Simulation summary

Q: What does PBE give for Ni9Al7 (space group Pm-3m) (no spin)?
A: The volume per atom is 11.9 Å³/atom.

Task: estimate the r2SCAN+U+rVV10 result for AlMoBr₈ (space group Cmcm).
Answer: volume per atom 30.6 Å³/atom